With r2SCAN meta-GGA, we obtain for interstitial Li in amorphous SiBCN containing 8% H (charge +1, mean over cells) (remark: the glass is a bond-switching model) a Bader net charge q<sub>B</sub> of Li at the top of the migration barrier of 0.91 e, a total spin magnetic moment at the top of the migration barrier of 0 Bohr magnetons, a nearest-neighbour distance of Li at the migration saddle point of 1.99 Å and an elastic strain energy of the glass network at the migration transition state of -0.19 eV.
With r2SCAN meta-GGA, we obtain for an extra Li atom in hydrogenated amorphous carbon (a-C:H) with 36% H (charge 0, mean over cells) (remark: the glass is a bond-switching model; charge or spin leaves the guest in some cells) a Bader net charge q<sub>B</sub> of Li at the top of the migration barrier of 0.90 e, a total spin magnetic moment at the top of the migration barrier of 1 Bohr magnetons, a nearest-neighbour distance of Li at the migration saddle point of 1.76 Å and an elastic strain energy of the glass network at the migration transition state of 0.72 eV.
Calculations on a-SiO<sub>2</sub> of ordinary density, built by bond switching, containing one interstitial Li atom (charge +1, mean over cells) with r2SCAN meta-GGA (remark: the glass is a bond-switching model) yield a Bader charge on the lithium (Li) atom before migration of 0.93 e, a net magnetic moment (spin) before the hop of 0 Bohr magnetons, a NN distance of Li (initial state, IS, of the migration path) of 1.98 Å and a distortion energy of the amorphous matrix in the initial state of migration of 0.49 eV.
Calculations on a lithium interstitial in m-HfO<sub>2</sub> (charge +1, atom: Li with 5 O at 1.81 to 2.17 Å and 3 Hf at 2.42 to 2.83 Å, part of the defect) with r2SCAN meta-GGA yield a Li Bader charge q (ground state) of 0.83 e.
Calculations on interstitial lithium (Li<sub>i</sub>) diffusion in WC (space group P-6m2, no. 187) with r2SCAN meta-GGA yield a Bader atomic charge of lithium in the transition-state configuration of 0.73 e, a μ(Li) at the transition state of 0.0 Bohr magnetons, a relaxation volume at the saddle point of 7.7 Å3, a shortest Li-C interatomic distance at the saddle point of 1.77 Å and a shortest Li-W interatomic distance at the saddle point of 2.20 Å.
Calculations on interstitial Li atom at an intrinsic stacking fault (ISF) on (111) in GaN (space group F-43m, no. 216) (charge +1) with r2SCAN meta-GGA yield a Q<sub>Bader</sub>(Li), lowest-energy fault site of 0.85 e, a d<sub>min</sub>(Li–X) at the minimum-energy site in the fault, X = any neighbouring atom of 1.939 Å, a Q<sub>Bader</sub>(Li), far from the fault of 0.84 e and a Li nearest-neighbour distance far from the fault plane of 1.912 Å.
With r2SCAN meta-GGA, we obtain for interstitial lithium (Li<sub>i</sub>) diffusion in TiAlN<sub>2</sub> (space group I4<sub>1</sub>/amd, no. 141) (an ordered alloy) a QTAIM charge of Li in the ground-state configuration of 0.78 e, a μ(Li) in the lowest-energy state of 0.0 Bohr magnetons, a relaxation volume Ω<sub>rel</sub> of the lowest-energy state of 8.8 Å3, a d<sub>min</sub>(Li-N) in the lowest-energy configuration of 1.78 Å, a d<sub>min</sub>(Li-Ti) in the lowest-energy configuration of 2.04 Å and a d<sub>min</sub>(Li-Al) in the lowest-energy configuration of 2.06 Å.
With r2SCAN meta-GGA, we obtain for Li interstitial in hydrogenated amorphous silicon nitride (a-SiN:H, 20 at.% H) (charge +1, mean over cells) (remark: the glass is a bond-switching model) a Bader net charge q<sub>B</sub> of Li at the top of the migration barrier of 0.89 e, a total spin magnetic moment at the top of the migration barrier of 0 Bohr magnetons, a nearest-neighbour distance of Li at the migration saddle point of 1.94 Å and an elastic strain energy of the glass network at the migration transition state of 0.66 eV.
With r2SCAN meta-GGA, we obtain for interstitial lithium (Li<sub>i</sub>) diffusion in Ta<sub>2</sub>N (space group P-31m, no. 162) a QTAIM charge of Li in the ground-state configuration of 0.73 e, a μ(Li) in the lowest-energy state of 0.0 Bohr magnetons, a relaxation volume Ω<sub>rel</sub> of the lowest-energy state of 6.5 Å3, a d<sub>min</sub>(Li-N) in the lowest-energy configuration of 2.18 Å and a d<sub>min</sub>(Li-Ta) in the lowest-energy configuration of 2.23 Å.
With r²SCAN+rVV10, we obtain for one Li atom on suspended graphene with a hexa-vacancy comprising one hexagonal ring (where it lands) a Li Bader charge of 0.91 e, a Li magnetic moment (Hirshfeld) of 0.04 Bohr magnetons, a M<sub>tot</sub> of 1 Bohr magnetons and a minimum Li–C separation of 2.11 Å.
Calculations on interstitial Li at the intrinsic stacking fault on (111) in ZnSe (space group F-43m) (charge +1) with r2SCAN meta-GGA yield a Q<sub>Bader</sub>(Li), lowest-energy fault site of 0.89 e, a d<sub>min</sub>(Li–X) at the minimum-energy site in the fault, X = any neighbouring atom of 2.621 Å, a Q<sub>Bader</sub>(Li), far from the fault of 0.87 e and a Li nearest-neighbour distance far from the fault plane of 2.472 Å.
Calculations on Li solute atom at an Ru lattice site near the I1 SF on (0001) of Ru (space group P6<sub>3</sub>/mmc, no. 194) with r2SCAN meta-GGA yield a Q<sub>Bader</sub>(Li), site nearest the fault plane of 0.84 e, a nearest-neighbour distance of Li at the site closest to the fault plane of 2.674 Å, a Q<sub>Bader</sub>(Li), far from the fault of 0.83 e, a Li nearest-neighbour distance far from the fault plane of 2.647 Å and a relaxation volume Ω<sub>rel</sub> in the bulk-like region distant from the fault of -1.2 Å3.
Calculations on interstitial Li at the intrinsic stacking fault on (111) in GaP (space group F-43m) (charge +1) with r²SCAN (VASP) yield a Q<sub>Bader</sub>(Li), lowest-energy fault site of 0.9 e, a minimum Li–P separation for the most stable site within the fault of 2.517 Å, a Q<sub>Bader</sub>(Li), far from the fault of 0.9 e and a d<sub>min</sub>(Li–P) far from the fault of 2.397 Å.
Calculations on Li_Nb at the unstable stacking fault along the 1/2[1-11] slip path on (110) in Nb (space group Im-3m, no. 229) with r2SCAN meta-GGA yield a Q<sub>Bader</sub>(Li), site nearest the fault plane of 0.82 e, a nearest-neighbour distance of Li at the site closest to the fault plane of 2.817 Å, a Q<sub>Bader</sub>(Li), far from the fault of 0.82 e, a Li nearest-neighbour distance far from the fault plane of 2.86 Å and a relaxation volume Ω<sub>rel</sub> in the bulk-like region distant from the fault of -2.9 Å3.
Calculations on interstitial Li atom at an intrinsic stacking fault (ISF) on (111) in BN (space group F-43m, no. 216) (charge +1) with r2SCAN meta-GGA yield a Q<sub>Bader</sub>(Li), lowest-energy fault site of 0.83 e, a d<sub>min</sub>(Li–X) at the minimum-energy site in the fault, X = any neighbouring atom of 1.712 Å, a Q<sub>Bader</sub>(Li), far from the fault of 0.81 e and a Li nearest-neighbour distance far from the fault plane of 1.617 Å.
Calculations on Li_i in amorphous SnO<sub>2</sub> (charge +1, mean over cells' lowest sites) with r2SCAN meta-GGA (remark: a learned potential made the glass) yield a Li Bader charge of 0.90 e and a M<sub>tot</sub> of 0 Bohr magnetons.
Calculations on Li substituting for Cu at an extrinsic stacking fault (ESF) on (111) in Cu (space group Fm-3m, no. 225) with r2SCAN meta-GGA yield a Q<sub>Bader</sub>(Li), site nearest the fault plane of 0.84 e, a nearest-neighbour distance of Li at the site closest to the fault plane of 2.538 Å, a Q<sub>Bader</sub>(Li), far from the fault of 0.84 e, a Li nearest-neighbour distance far from the fault plane of 2.539 Å and a relaxation volume Ω<sub>rel</sub> in the bulk-like region distant from the fault of 0.4 Å3.
With r²SCAN+rVV10, we obtain for one Li atom on free-standing monolayer h-BN with a divacancy (where it lands) a Li Bader charge of 0.89 e, a Li magnetic moment (Hirshfeld) of 0.01 Bohr magnetons, a M<sub>tot</sub> of 1 Bohr magnetons and a minimum Li–N separation of 1.90 Å.
Calculations on Li_i in amorphous WO<sub>3</sub> (charge +1, mean over cells) with r2SCAN meta-GGA (remark: a learned potential made the glass) yield a Bader charge on the lithium (Li) atom before migration of 0.93 e, a net magnetic moment (spin) before the hop of 0 Bohr magnetons, a NN distance of Li (initial state, IS, of the migration path) of 1.91 Å and a distortion energy of the amorphous matrix in the initial state of migration of -0.12 eV.
With r2SCAN meta-GGA, we obtain for a lithium-on-indium substitution in bixbyite In<sub>2</sub>O<sub>3</sub> (charge 0, on the In site with 6 O at 2.13 to 2.23 Å, atom: Li with 6 O at 2.10 to 2.24 Å, part of the defect) a Li Bader charge q (ground state) of 0.88 e.
Calculations on Li_i in amorphous Al<sub>2</sub>O<sub>3</sub> (charge +1, mean over cells' lowest sites) with r2SCAN meta-GGA (remark: a learned potential made the glass) yield a Li Bader charge of 0.90 e and a M<sub>tot</sub> of 0 Bohr magnetons.
Calculations on Li_i in amorphous Zr<sub>2</sub>Al<sub>2</sub>O<sub>7</sub> (charge 0, mean over cells' lowest sites) with r2SCAN meta-GGA (remark: a learned potential made the glass; charge or spin leaves the guest in some cells) yield a Li Bader charge of 0.90 e and a M<sub>tot</sub> of 1 Bohr magnetons.
With r2SCAN meta-GGA, we obtain for Li_i in amorphous WN (relaxed from the largest voids, mean over sites) (remark: a learned potential made the glass) a Bader charge of Li at its equilibrium site of 0.88 e, a V<sub>Bader</sub>(Li) at the energy minimum of 2.9 Å3, an atomic magnetic moment of Li at a local energy minimum of 0.0 Bohr magnetons and a d<sub>min</sub>(Li–X) at rest, X = any neighbouring atom of 1.97 Å.
With r2SCAN meta-GGA, we obtain for a single Li impurity atom in fluorosilicate glass (FSG) (SiOF) with 7% F (charge +1, mean over cells) (remark: the glass is a bond-switching model) a Bader charge on the lithium (Li) atom before migration of 0.93 e, a net magnetic moment (spin) before the hop of 0 Bohr magnetons, a NN distance of Li (initial state, IS, of the migration path) of 1.94 Å and a distortion energy of the amorphous matrix in the initial state of migration of 0.49 eV.
With r²SCAN+rVV10, we obtain for an Li adatom on monolayer 1H-MoS<sub>2</sub> (free-standing, one S vacancy in the upper face) under 4% biaxial tension (where it lands from above) a Li Bader charge of 0.91 e, a Li magnetic moment (Hirshfeld) of 0.02 Bohr magnetons, a M<sub>tot</sub> of 1 Bohr magnetons, a minimum Li–S separation of 2.55 Å and a minimum Li–Mo separation of 2.98 Å.
With r2SCAN meta-GGA, we obtain for Li on Rh's site at the intrinsic stacking fault on (111) in Rh (space group Fm-3m) a Q<sub>Bader</sub>(Li), site nearest the fault plane of 0.85 e, a nearest-neighbour distance of Li at the site closest to the fault plane of 2.668 Å, a Q<sub>Bader</sub>(Li), far from the fault of 0.85 e, a Li nearest-neighbour distance far from the fault plane of 2.67 Å and a relaxation volume Ω<sub>rel</sub> in the bulk-like region distant from the fault of -2.0 Å3.
With r2SCAN meta-GGA, we obtain for (10-10) cleavage with Li occupying interstitial sites on the fracture plane in AlN (space group P6<sub>3</sub>mc, no. 186) (wurtzite structure, 1.62 Li per nm² or 1 per 4 primitive cells of the plane, neutral cell, cut between atomic planes 1.79 Å apart, with Al and N outermost on both sides, with Li on the relaxed surface after cleaving) a net Bader charge of lithium of 0.88 e, a nearest Li–N separation of 2.091 Å, a z(Li) − z(topmost host atom) of 1.46 Å and a local magnetic moment on Li of 0.01 Bohr magnetons.
Calculations on Li on Mo's site in MoSi2 (space group I4/mmm) with r2SCAN meta-GGA yield a net Bader charge of lithium of 0.84 e, a local magnetic moment on Li of 0.0 Bohr magnetons, an Ω<sub>rel</sub> of 1.2 Å3, a nearest Li–Si separation of 2.62 Å and a nearest Li–Mo separation of 3.19 Å.
With r²SCAN+rVV10, we obtain for one Li atom on a free-standing pristine HfSe<sub>2</sub> monolayer with the octahedral 1T structure (where it lands) a Li Bader charge of 0.91 e and a minimum Li–Se separation of 2.48 Å.
With r2SCAN meta-GGA, we obtain for a gallium-on-zinc substitution adjacent to a lithium-on-zinc substitution in wurtzite ZnO (space group P6<sub>3</sub>mc, no. 186) (charge 0, atom: Li with 4 O at 1.95 to 2.06 Å, part of the defect) a Li Bader charge q (ground state) of 0.86 e.
With r²SCAN+rVV10, we obtain for one Li atom on free-standing monolayer 1H-MoSe2 with one Mo vacancy (where it lands) a Li Bader charge of 0.88 e, a Li magnetic moment (Hirshfeld) of 0.01 Bohr magnetons, a M<sub>tot</sub> of 1 Bohr magnetons and a minimum Li–Se separation of 2.62 Å.
With r2SCAN meta-GGA, we obtain for an extra Li atom in hydrogenated amorphous silicon carbonitride (SiCN:H) with 39% H (charge 0, mean over cells) (remark: the glass is a bond-switching model; charge or spin leaves the guest in some cells) a Bader net charge q<sub>B</sub> of Li at the top of the migration barrier of 0.79 e, a total spin magnetic moment at the top of the migration barrier of 1 Bohr magnetons, a nearest-neighbour distance of Li at the migration saddle point of 1.79 Å and an elastic strain energy of the glass network at the migration transition state of 2.46 eV.